HSE06 with spin–orbit coupling run on InGaAs (25% In)/Al₀.₈₁₂₅Ga₀.₁₈₇₅As₀.₇₅Sb₀.₂₅ heterojunction, (001) orientation, at the in-plane lattice constant of GaAs finished: conduction band discontinuity ΔEc (positive if higher in Al₀.₈₁₂₅Ga₀.₁₈₇₅As₀.₇₅Sb₀.₂₅) = 0.374 eV, valence band discontinuity ΔEv (positive if higher in In₀.₂₅Ga₀.₇₅As) = 0.0956 eV, computed bandgap of In₀.₂₅Ga₀.₇₅As = 0.950 eV, computed bandgap of Al₀.₈₁₂₅Ga₀.₁₈₇₅As₀.₇₅Sb₀.₂₅ = 1.42 eV
r2SCAN+rVV10 run on hexagonal aluminum diboride (101̄2) deposited on tetragonal Cu₂HgSiTe₄(001) (remark: this method failed a lab check: work of separation) finished: interfacial work of separation = 1.03 J/m²
DFT (r2SCAN) run on CdBe₂Te₃ [No. 36] finished: D_calc = 5.43 g/cc, cohesive energy (E_coh) = 3.06 eV/atom
r2SCAN+rVV10 run on cubic gallium antimonide (110) deposited on rhombohedral Ba₂BiSbO₆(101̄4) finished: interfacial work of separation = 0.600 J/m², minimum atom–atom distance between film and substrate = 1.94 Å, interfacial dipole = 0.976 eV